DFT results

Task: estimate the r²SCAN result for an O atom (bonded to 2 In and 1 Ga; 2.81 Å from the defect) at an O vacancy (charge +2; the missing O was bonded to 2 Ga and 1 Zn; nearest metals Zn at 2.3 Å, Ga at 2.5 Å, Ga at 2.7 Å, In at 3.3 Å and Ga at 3.8 Å) in amorphous InGaZnO4 with a low mass density of 5.24 g cm⁻³ (remark: such values missed their lab check; a learned potential made the glass; includes a lasting rearrangement of the glass; the sign means little, as η is near 1).
Answer: ¹⁷O QCC (C_Q) 3.02 MHz and η (EFG) 0.93